We ran MACE-MPA-0 (machine-learned potential) on Al₂ZnCoY [I4mm] (remark: doubtful: it relaxed to a cell whose proportions differ from the given one's by over 8%) and found that its shear modulus (Hill average) is 33.32 GPa, its Young's modulus (Hill average) is 88.61 GPa, its elastic constant C11 is 107.4 GPa, its elastic constant C12 is 71.12 GPa, its elastic constant C13 is 77.22 GPa and its elastic constant C33 is 116.5 GPa.
When IrRhCdIn [F-43m] is calculated with PET-OMat-S (machine-learned potential), the shear modulus (Hill average) is 62.86 GPa, the Young's modulus (Hill average) is 166.1 GPa, the elastic constant C11 is 207.9 GPa, the elastic constant C12 is 128.7 GPa, the elastic constant C44 is 85.62 GPa and the Poisson's ratio (Hill average) is 0.322.
We ran rVV10 on PoTe3Se8 [P2/m] and found that its shear modulus (Hill average) is 15.38 GPa, its Young's modulus (Hill average) is 40.00 GPa, its highest zone-centre vibration of the computed cell is 201.2 cm⁻¹, its energy of mixing from TeSe2 and PoSe2 in the R-3m structure is 1.516 meV/atom and its Poisson's ratio (Hill average) is 0.300.
We ran DFT (r2SCAN) on TaAlSr₂O₆ [I4/m] and found that its shear modulus (Hill average) is 119.2 GPa, its Young's modulus (Hill average) is 295.2 GPa, its elastic constant C11 is 354.6 GPa, its elastic constant C12 is 90.29 GPa and its elastic constant C13 is 120.4 GPa.